Computed values

Q: What does LDA on r2SCAN+rVV10 geometries give for the 180° domain wall on (100) in polar orthorhombic (Pca21) ZrO2 (with the tetragonal pattern reversed and the polar layers shifted by half a cell) (remark: not checked against measurements)?
A: The domain wall formation energy (DWE) is 686.7 mJ/m² and the E<sub>b</sub> for whole-wall migration by one step, oxygen staying within its cation tetrahedron is 170.3 mJ/m².

Q: What does HSE06 on r2SCAN+rVV10 geometries give for the 180° ferroelectric domain wall parallel to (110) in the polar orthorhombic (Pca2_1) phase of Hf<sub>0.5</sub>Zr<sub>0.5</sub>O<sub>2</sub> (with the tetragonal pattern reversed and the polar layers in register, cations ordered in planes that alternate along a) (remark: not checked against measurements)?
A: The domain wall formation energy (DWE) is 190.1 mJ/m² and the barrier per unit wall area for the whole wall to advance one step, oxygen through the cation plane is 59.9 mJ/m².

Task: estimate the LDA on r2SCAN+rVV10 geometries result for the 180° ferroelectric domain wall parallel to (110) in the polar orthorhombic (Pca2_1) phase of HfO<sub>2</sub> (a twin that exchanges a and b, by the operation (b,a,-c)) (remark: not checked against measurements).
Answer: domain wall formation energy (DWE) 564.8 mJ/m² and E<sub>b</sub> for whole-wall migration by one step, oxygen staying within its cation tetrahedron 106.7 mJ/m²